DFT results

Crystal  Symmetry  Functional  Incompressibility [GPa]
ZnY3  Pm-3m, #221  r2SCAN  45
TcHg3O6  P-1, #2  r2SCAN+rVV10  26